Task: estimate the DFT (PBEsol) result for Li2BaSe2 in I4/mmm.
Answer: K_0 41 GPa

Q: What does r2SCAN meta-GGA give for Ru2ZrGe in Fm-3m (remark: without LO-TO splitting)?
A: The ω_max(Γ) is 226 cm-1.

Q: What does r2SCAN meta-GGA give for NiSi2 in Cmce?
A: The average DOS within approximately ±0.4 eV of the Fermi level is 0.278 states/eV per atom.

Task: estimate the PBEsol on HSE06 bands + spin-orbit coupling result for ZnCdMg2O4 in P-4m2.
Answer: orientation-averaged electron mobility at 300 K 152.7 cm2/V·s, 300 K electron mobility parallel to the basal plane 150.6 cm2/V·s, electron mobility along the c axis at 300 K 157.0 cm2/V·s, μ_n (∥ strain plane, avg., 300 K) 150.6 cm2/V·s and electron mobility μ_⊥ (perpendicular to the strained plane, T = 300 K) 157.0 cm2/V·s

Q: What does DFT (PBEsol) give for RaAuSeF in P4/nmm (on the lattice of RaAuSF)?
A: The lowest ω_opt(Γ) (< 0 if imaginary) is -43.44 cm-1.

Q: What does optB88-vdW give for MgGeSbAsO8 in Cm (remark: doubtful)?
A: The harmonic mean of the directional hole effective masses is 1.445 m₀.

Q: What does HSE06 hybrid DFT give for Ga2AlBP4 in Amm2 (remark: without LO-TO splitting)?
A: The ω_max(Γ) is 630 cm-1.

Q: What does r2SCAN meta-GGA give for CdZn3SSe2Te in P1?
A: The longest center-to-vertex distance in the Zn coordination polyhedron is 2.617 Å.

Task: estimate the mBJ result for KN3 in R-3m.
Answer: m_e* 1.74 m₀

Task: estimate the r2SCAN+D4 result for CsRbAgCl7 in I-4m2 (remark: doubtful).
Answer: harmonic mean of the directional hole effective masses 0.893 m₀

Q: What does SCAN+rVV10 give for Pt6AuAs in Fm-3m?
A: The calculated E_g is 0.00 eV.

Q: What does rMS-RPBEl give for CdPb4Te5 in I4/mmm?
A: The formation energy from the elements is -0.35 eV per atom.

Task: estimate the rVV10 result for Bi2SrO4 in R-3m (uniaxial strain ∥ [11-20]: +1.5%) (remark: without LO-TO splitting).
Answer: ω_max(Γ) 638 cm-1

Task: estimate the HSE06 hybrid DFT result for SnNiAu in P4/nmm (in the CuNiSn lattice).
Answer: calculated E_g 0.00 eV

Q: What does PET-OMat-S (machine-learned potential) give for Ga3B2As4Sb in Imm2?
A: The G_H is 44.98 GPa, the Young's modulus (Voigt–Reuss–Hill average) is 112.4 GPa, the Poisson's ratio from the Hill-averaged bulk and shear moduli is 0.250, the Vickers hardness (empirical model) is 6.792 GPa, the polycrystalline longitudinal sound velocity is 5.051 km s⁻¹ and the speed of sound (shear waves, polycrystal) is 2.918 km s⁻¹.

Task: estimate the MACE-MPA-0+D3(BJ) (machine-learned potential) result for SeS3 in P1.
Answer: atomic volume 27.9 Å³ per atom

Q: What does DFT (PBEsol) give for Ga3InBa in I-4m2 (+3% (001) biaxial strain)?
A: The lowest ω_opt(Γ) (< 0 if imaginary) is 50.38 cm-1.

Q: What does DFT-LDA give for Rb4SeTe in R-3m?
A: The calculated E_g is 1.54 eV.

Task: estimate the r2SCAN+D3(BJ) result for PtPd2Cs2Se4 in Fmmm (-0.75% (010) biaxial strain).
Answer: calculated direct band gap 1.374 eV

Q: What does DFT (PBEsol) give for Al3GaPt4 in P4/mmm (remark: without LO-TO splitting)?
A: The ω_max(Γ) is 328 cm-1.

Q: What does r2SCAN meta-GGA give for Mg4ZnSe5 in I4/m?
A: The m_e* is 0.34 m₀.

Task: estimate the vdW-DF3-opt1 result for YGe2 in P21/m (remark: doubtful).
Answer: average DOS within approximately ±0.4 eV of the Fermi level 0.412 states/eV per atom

Task: estimate the mTASK result for Zn5MgS4Se2 in P3m1.
Answer: calculated direct band gap 3.557 eV

Task: estimate the RS-DDH result for CS14 in R-3m.
Answer: calculated E_g 4.45 eV